Calculated properties

Task: estimate the SOGGA11 result for trigonal Al4 C4 Si1 V7 (P-3m1, No. 164) (mid pair).
Answer: density of states N(E) averaged over approximately EF ± 0.4 eV 0.608 states/eV per atom

Task: estimate the GGA-PBEsol result for Al_Si (site 4 of 7) in orthorhombic Si7 Sn1 (Pmm2, No. 25) (on 1 of 28 sublattice sites).
Answer: calculated energy separation between the highest filled and lowest empty states 0.000 eV

Task: estimate the rev-vdW-DF2 result for tetragonal Ir5 Ru1 Si4 Ta2 (I4/mmm, No. 139) (remark: doubtful: the average over energy may be far from the value at the Fermi level itself, and can even change the other way).
Answer: density of states N(E) averaged over approximately EF ± 0.4 eV 0.495 states/eV per atom

Q: What does rVV10 give for orthorhombic Cd1 Pb3 S4 (Imm2, No. 44)?
A: The calculated largest Eg near the Fermi energy is 0.899 eV and the calculated energy separation between the highest filled and lowest empty states is 0.899 eV.

Task: estimate the GGA-PBEsol result for monoclinic I6 K1 Rb1 Sn1 (Pc, No. 7).
Answer: enthalpy of formation -1.06 eV/atom

Q: What does GGA-PBEsol give for a neutral Mg vacancy (site 3 of 4) in Mg7CuO8 (P4/mmm) (32-atom cell) (remark: doubtful: a missing or small moment may come from starting with too little spin, or none)?
A: The density of states N(E) averaged over approximately EF ± 0.4 eV is 0.231 states/eV per atom.

Q: What does optB86b-vdW give for Sn3Ge2 (Imma)?
A: The density of states N(E) averaged over approximately EF ± 0.4 eV is 0.143 states/eV per atom.

Task: estimate the v2-sregTM result for V_Sb^0 in cubic Au1 Sb1 (Fm-3m, No. 225) (calculated in a cell of 32 atoms).
Answer: density of states N(E) averaged over approximately EF ± 0.4 eV 0.491 states/eV per atom

Q: What does PET-MAD-S 1.6 (machine-learned potential) give for the tetragonal Ti1 Y8(101) surface (I4/mmm, No. 139) (d_slab = 8.8 Å)?
A: The γ_surf is 1.05 J/m².

Task: estimate the BEEF-vdW result for tetragonal Al1 Nb2 Sc1 (P4/mmm, No. 123).
Answer: density of states N(E) averaged over approximately EF ± 0.4 eV 0.899 states/eV per atom

Q: What does HSE give for Pb_Na in orthorhombic Cs1 H3 Na2 (Immm, No. 71) (on 1 of 18 sublattice sites)?
A: The energy of substitution is 2.30 eV.

Q: What does HISS give for ZrAg2In (Fm-3m)?
A: The calculated energy gap is 0.00 eV.

Q: What does HSE give for a (110) film of PtGe2 (about 11 Å thick)?
A: The work function is 4.78 eV.

Q: What does GGA-PBEsol give for monoclinic Mo1 N4 Ta3 (P2/m, No. 10)?
A: The cell length a is 4.961 Å, the lattice parameter b is 2.889 Å, the lattice constant c is 5.800 Å, the calculated density is 13.88 g/cm3, the mean nearest-neighbour distance is 2.202 Å and the ∠(a, c) of the conventional cell is 90.15 °.

Q: What does HSE give for V_Sc^0 in tetragonal Al1 N5 Sc4 (I4/m, No. 87) (calculated in a cell of 30 atoms) (remark: doubtful: the moment doesn't fit the electron count, so bands are partly filled on this k-mesh)?
A: The calculated largest Eg near the Fermi energy is 1.068 eV, the calculated energy separation between the highest filled and lowest empty states is 0.000 eV, the total magnetic moment per cell is 1.499 μB and the highest spin moment of any atom is 0.432 μB.

Q: What does PET-MAD-S 1.6 (machine-learned potential) give for monoclinic Au3 Ge8 La4 Pt1 (Cm, No. 8)?
A: The average volume per atom is 21.9 Å3/atom.